First-principles data

Formula  System  Theory  Remark  Average reaction energy from zero to this coverage [eV]
Ge(100)-(2×1), with one Cl on each dimer atom, after replacing 3.1 Cl per nm² by F  reaction Cl(surface) + 1/2 F2(g) → F(surface) + 1/2 Cl2(g), 1.28 nm² cell  RPBE//r2SCAN+rVV10  r2SCAN+rVV10 missed its lab check on metals  -1.55